Calculated properties

1. Ni₆CuInAu₄ (#25): PET-OMat-S (machine-learned potential) (remark: doubtful: the cell and its end members may not have kept one structure) enthalpy of mixing ΔH_mix from the Pmm2 end members Ni₆CuIn₅ and Ni₆CuAu₅ -32.97 meV atom⁻¹